DFT results

Calculations on a substitutional phosphorus impurity at the tellurium site in monoclinic C2 Te1 Y4 in P2$_{1}$/m (1 of 4 replaced) with LDA (remark: doubtful: it includes the strain energy of another functional's geometry) yield a substitution energy of -0.21 eV.

Calculations on Mn4RhCo3 in I4/mmm with PBEsol yield an elastic constant C$_{13}$ of 173.6 GPa, an elastic constant C$_{33}$ of 312.5 GPa, an elastic constant C$_{44}$ of 139.6 GPa, a maximum spin magnetic moment on a single atom of 2.890 μ_B, a Hill-averaged Poisson ratio of 0.292 and an aggregate compressional wave velocity V$_{P}$ of 6.377 km s⁻¹.

With HSE06, we obtain for orthorhombic Au2 Se4 Sn1 Sr1(010) in I222 (film 19.7 angstroms in thickness) an electron affinity χ of 4.00 eV.

Calculations on tetragonal ordered RuGe$_{0.5}$Sn$_{0.5}$ in P4/mmm with PBEsol yield a bulk modulus B$_{0}$ of 213 GPa.

Calculations on a neutral tin monovacancy in orthorhombic Mn1 O8 Sb1 Sn2 in Cmmm (calculated in a cell of 24 atoms) with PBEsol yield a density of electronic states g(E) within roughly 0.4 eV on either side of the Fermi level of 0.231 states/eV per atom, a spin polarization near E$_{F}$ of 29.55 %, a total magnetization of the cell of 3.094 μ_B and a maximum spin magnetic moment on a single atom of 2.132 μ_B.

With PET-OMat-S (machine-learned potential), we obtain for a neutral hydrogen interstitial defect in rhombohedral O1 Rb2 in R-3m (24-atom supercell, Rb-rich conditions) a defect formation energy of -1.31 eV.

Calculations on the (010) surface of La2CoPtO6 in P21/c (11.6 Å film) with HISS yield an ionisation energy of 6.24 eV.

With HSE06, we obtain for a neutral selenium monovacancy in cubic Cl6 Cs2 Se1 in Fm-3m (relative to the pure elements, supercell of 36 atoms) (remark: doubtful: it includes the strain energy of another functional's geometry) a defect formation energy of 4.18 eV.

With PET-OMat-S (machine-learned potential), we obtain for Y4NiPd3Si2 in Cm a cell volume per atom of 19.8 Å3/atom.

With HSE06, we obtain for a substitutional nitrogen impurity at the oxygen site (site 8 of 8) in monoclinic ordered AlTa$_{0.5}$Nb$_{0.5}$O$_{4}$ in Cm (doped with 12.5% nitrogen) a theoretical largest gap near E$_{F}$ of 2.446 eV, a theoretical occupied-unoccupied gap of 2.446 eV, a total magnetization of the cell of 1 μ_B and a maximum spin magnetic moment on a single atom of 0.594 μ_B.

With r2SCAN, we obtain for a substitutional antimony impurity at the ruthenium site in Heusler NbRu$_{2}$Al (1 of 16 replaced) a density of electronic states g(E) within roughly 0.4 eV on either side of the Fermi level of 0.440 states/eV per atom.

Calculations on a neutral magnesium monovacancy (next to 10 Mg and 2 Y) in hexagonal Mg14 Sn1 Y1 in P-6m2 (relative to the pure elements, supercell of 32 atoms) with PET-OMAD-S (machine-learned potential) yield a defect formation energy of 1.06 eV.

With HSE06, we obtain for a neutral potassium monovacancy (8-fold site) in orthorhombic K2 P3 in Fddd (calculated in a cell of 40 atoms) a theoretical largest gap near E$_{F}$ of 1.442 eV, a theoretical occupied-unoccupied gap of 0.095 eV, a total magnetization of the cell of 1 μ_B and a maximum spin magnetic moment on a single atom of 0.090 μ_B.

With HISS, we obtain for the (010) surface of Cd4HgS4Te in Cm (4.2 Å film) a theoretical direct band gap of 3.147 eV.

With r2SCAN, we obtain for a substitutional lead impurity at the tin site in hexagonal La3 Ni1 Sn1 in P6$_{3}$/mmc (1 of 6 replaced) (remark: doubtful: the cells may differ in a second way, such as a distortion that only some of them made, so their differences needn't come from the stated change) a density of electronic states g(E) within roughly 0.4 eV on either side of the Fermi level of 0.978 states/eV per atom.

With BEEF-vdW, we obtain for a neutral oxygen interstitial defect in cubic N1 V3 Zn2 in P4$_{1}$32 (calculated in a cell of 24 atoms) a theoretical occupied-unoccupied gap of 0.000 eV.

Calculations on monoclinic ordered In$_{0.6}$Al$_{0.2}$Ga$_{0.2}$P in Pm with PBE0-1/3 (remark: doubtful: it includes the strain energy of another functional's geometry) yield an alloy formation enthalpy from the R3m parent compounds In$_{3}$Al$_{2}$P$_{5}$ and In$_{3}$Ga$_{2}$P$_{5}$ of 0.292 meV atom⁻¹.

With r²SCAN+rVV10, we obtain for a freestanding sheet of monoclinic ordered Sn$_{0.5}$Ge$_{0.5}$Bi$_{2}$Te$_{4}$ in P2/m (1L) a directionally averaged hole effective mass (harmonic mean) of 0.426 m_0.

With r2SCAN, we obtain for orthorhombic Co1 O3 Rb2(110) in Cmce (film 7.8 angstroms in thickness) (remark: not the ground state) a net spin moment of 0.61 μB per atom.

Calculations on a substitutional iridium impurity at the aluminum site (4-fold site) in rhombohedral Al$_{4}$C$_{3}$ in R-3m (1 of 36 replaced) with MACE-MPA-0 (machine-learned potential) yield a substitution energy of 1.56 eV.

Calculations on the (010) surface of Ga2Al2AsSb3 in Cm (10.7 Å film) with HSE06 yield a surface energy γ of 0.59 J m⁻².

Calculations on the (11-20) surface of BaV2CoO8 in P-3 (7.7 Å film) with r2SCAN yield an average nearest-neighbor distance of 1.770 Å, an extent of the slab's atomic coordinates along the surface normal of 7.841 Å and a shortest nearest-neighbor distance of 1.598 Å.

Calculations on the (100) surface of CaRh2GaSi in I4mm (8.2 Å film) with r2SCAN yield an average nearest-neighbor distance of 2.498 Å, an extent of the slab's atomic coordinates along the surface normal of 6.473 Å and a shortest nearest-neighbor distance of 2.282 Å.

With PBEsol, we obtain for rhombohedral Fe1 O2 Pt1(11-20) in R-3m (film 4.2 angstroms in thickness) a net spin moment of 0.68 μB per atom.